First-principles data

RPBE on r2SCAN+rVV10 geometries predicts that single Ti atom on freestanding 1T-ZrS2 monolayer with two S vacancies at nearest sites on opposite faces (remark: the same calculation in r2SCAN+rVV10 missed its lab check; includes a lasting relaxation of the sheet; the empty opening is metastable) has a binding energy at the most stable site, relative to the free atom (positive = bound) of 4.71 eV, a penetration transition-state energy vs. free atom of -2.98 eV, an energy at the most stable site relative to an adatom on the pristine sheet of -0.12 eV and an energy at the top of the pass-through path measured from the adatom state on the pristine monolayer of 1.61 eV.

PBEsol on rescaled r2SCAN geometries predicts that the substitutional-interstitial Cl-O pair (Cl on the Cu site) in Cu (space group Fm-3m) (108-site supercell, 2.57 Å apart, sharing no host neighbours, O beside 5 Cu) (remark: not checked against measurements) has a binding energy (positive for attraction) of 0.473 eV.